Computed values

PET-MAD-S 1.6 (machine-learned potential) predicts that the (11-20) surface of ScInN2 [P3m1] (3.5 Å film) has a surface energy per unit area of 1.45 J m⁻².

PBEsol gives the (111) surface of fluorite-type NiSi$_2$ (9.3 Å thick) a surface energy per unit area of 1.22 J m⁻².

LDA gives the (11$\bar{2}$0) surface of ordered Ga$_{0.5}$Al$_{0.5}$P [P3m1, #156] (7.8 Å thick) (remark: doubtful: it includes the strain energy of another functional's geometry) a surface energy per unit area of 0.92 J m⁻².

PBE gives the (010) surface of PtCuSn2 [Pnnm] (7.1 Å film) a surface energy per unit area of 0.82 J m⁻².

PBE gives the (010) surface of β-AuSe (5.6 Å thick) (remark: doubtful: it includes the strain energy of another functional's geometry) a surface energy per unit area of 0.84 J m⁻².

PBEsol gives the (010) surface of SnGe$_2$Te$_3$ [Cm, #8] (8.5 Å thick) a surface energy per unit area of 0.30 J m⁻².

PET-MAD-S 1.6 (machine-learned potential) gives the (110) surface of zinc-blende InP [F-43m] (8.4 Å film) a surface energy per unit area of 0.71 J m⁻². Experimentally, it has a surface energy of 0.86 J/m² ((110) face, fracture surface energy).

PBE gives the (010) surface of Pb2SnSe2Te [Imm2] (6.2 Å film) (remark: doubtful: it includes the strain energy of another functional's geometry) a surface energy per unit area of 0.09 J m⁻².

MACE-MPA-0+D3(BJ) (machine-learned potential) predicts that the (010) surface of Si2N2O [Cmc21] (11.1 Å film) has a surface energy per unit area of 2.24 J m⁻².

PBE gives the (100) surface of Sr$_2$TiSnO$_6$ [I4/m, #87] (11.3 Å thick) a surface energy per unit area of 0.94 J m⁻².

PBE gives the (100) surface of Cu$_2$Zn [I4/mmm, #139] (3.9 Å thick) (remark: doubtful: it includes the strain energy of another functional's geometry) a surface energy per unit area of 1.36 J m⁻².

PBE predicts that the (100) surface of Ru3Pt [Imm2] (6.8 Å film) (remark: doubtful: it includes the strain energy of another functional's geometry) has a surface energy per unit area of 2.90 J m⁻².